Computed values

formula	theory	remark	result
Sn(100) on TiO2-ended SrTiO3(001) (cubic perovskite structure)	r2SCAN+rVV10 with HSE06 band edges	-	φ<sub>Bn</sub> 0.125 eV
cubic BaTe(100) with a trigonal Ti<sub>3</sub>O(10-10) overlayer	r2SCAN+rVV10 with HSE06 band edges	this method failed a lab check: a barrier's change between two metals on one substrate	φ<sub>Bn</sub> 0.238 eV; φ<sub>Bp</sub> 1.81 eV
Sb(0001) on TiO2(001) (anatase structure)	r2SCAN+rVV10 with HSE06 band edges	-	φ<sub>Bn</sub> 0.197 eV
Au(001)/Sb<sub>2</sub>O<sub>3</sub>(100)	r2SCAN+rVV10 with HSE06 band edges	-	φ<sub>Bn</sub> 1.53 eV
hexagonal Li<sub>3</sub>N(10-10) with a cubic Cs(110) overlayer	r2SCAN+rVV10 with HSE06 band edges	this method failed a lab check: a barrier's change between two metals on one substrate	φ<sub>Bn</sub> 0.435 eV; φ<sub>Bp</sub> 1.57 eV
orthorhombic Sr<sub>2</sub>GeSe<sub>4</sub>(100) with a tetragonal ZrSiSe(001) overlayer	r2SCAN+rVV10 with HSE06 band edges	this method failed a lab check: a barrier's change between two metals on one substrate	φ<sub>Bn</sub> 2.01 eV; φ<sub>Bp</sub> 0.626 eV
rhombohedral Al<sub>2</sub>O<sub>3</sub>(0001) with a cubic La(111) overlayer, fit 2	r2SCAN+rVV10 with HSE06 band edges	this method failed a lab check: a barrier's change between two metals on one substrate	φ<sub>Bn</sub> 3.46 eV; φ<sub>Bp</sub> 4.74 eV
cubic SrS(100) with an orthorhombic ScGe<sub>2</sub>(010) overlayer	r2SCAN+rVV10 with HSE06 band edges	this method failed a lab check: a barrier's change between two metals on one substrate	φ<sub>Bn</sub> 1.49 eV; φ<sub>Bp</sub> 1.93 eV
orthorhombic Pb<sub>3</sub>O<sub>4</sub>(110) with a cubic Mo<sub>3</sub>Si(111) overlayer	r2SCAN+rVV10 with HSE06 band edges	this method failed a lab check: a barrier's change between two metals on one substrate	φ<sub>Bn</sub> 0.356 eV; φ<sub>Bp</sub> 1.39 eV
Bi deposited on CdS(10-10)	r2SCAN with HSE06 band edges	this method failed a lab check: a barrier's change between two contacts on one III–V crystal; this method failed a lab check: a barrier's change between two nitrides or other such compounds on Si or Ge	φ<sub>Bn</sub> 0.568 eV; φ<sub>Bp</sub> 1.60 eV
Fm-3m TiN(100) on F-43m ZrCoBi(110)	r2SCAN+rVV10 with HSE06 band edges	this method failed a lab check: a barrier's change between two metals on one substrate	φ<sub>Bn</sub> 0.581 eV; φ<sub>Bp</sub> 0.714 eV
P63/mmc La(0001) on P21/c La2SiO5(10-1)	r2SCAN+rVV10 with HSE06 band edges	this method failed a lab check: a barrier's change between two metals on one substrate	φ<sub>Bn</sub> 1.49 eV; φ<sub>Bp</sub> 4.75 eV
orthorhombic BaPdS<sub>2</sub>(110) with a tetragonal CuMnAs(110) overlayer	r2SCAN+rVV10 with HSE06 band edges	this method failed a lab check: a barrier's change between two metals on one substrate	φ<sub>Bn</sub> -0.0962 eV; φ<sub>Bp</sub> 1.30 eV
rhombohedral KLaS<sub>2</sub>(10-14) with a cubic ScPt<sub>3</sub>(100) overlayer	r2SCAN+rVV10 with HSE06 band edges	this method failed a lab check: a barrier's change between two metals on one substrate	φ<sub>Bn</sub> 1.27 eV; φ<sub>Bp</sub> 2.18 eV
Fe3Si on Si(111)	r2SCAN with HSE06 band edges	-	φ<sub>Bn</sub> 0.417 eV; φ<sub>Bp</sub> 0.702 eV
monolayer ZrSe2 on Ti3C2Cl2	r2SCAN+rVV10 with HSE06 band edges	this method failed a lab check: a barrier's change between two contacts, against spectra	φ<sub>Bn</sub> 0.222 eV; φ<sub>Bp</sub> 0.820 eV